Computed values

At the PBEsol level, Cu diffusion along the [1-210] symmetric tilt boundary with a (20-21) boundary plane in hcp Ru (remark: the same calculation in r2SCAN missed its lab check) shows a relative stability of substitutional Cu (energy above the lowest-energy Cu state there) of 0.00 eV and a relative energy of the substitutional Cu–vacancy pair on Ru sites, referenced to the most stable Cu state there of 1.94 eV.
At the PBEsol level, Cu GB diffusion in fcc Ir (along the Σ3(111)[1-10] STGB) (remark: the same calculation in r2SCAN missed its lab check) shows a relative stability of substitutional Cu (energy above the lowest-energy Cu state there) of 0.00 eV and a relative energy of the substitutional Cu–vacancy pair on Ir sites, referenced to the most stable Cu state there of 1.64 eV.
According to PBEsol, Cu diffusion along the Σ3 (111)[1-10] symmetric tilt grain boundary in fcc Rh (remark: the same calculation in r2SCAN missed its lab check) has a relative stability of substitutional Cu (energy above the lowest-energy Cu state there) of 0.00 eV and a relative energy of the substitutional Cu–vacancy pair on Rh sites, referenced to the most stable Cu state there of 1.85 eV.
According to RPBE, Cu diffusion in bulk Al (remark: the same calculation in r2SCAN missed its lab check) has a relative stability of substitutional Cu (energy above the lowest-energy Cu state there) of 0.00 eV and a relative energy of the substitutional Cu–vacancy pair on Al sites, referenced to the most stable Cu state there of 0.64 eV.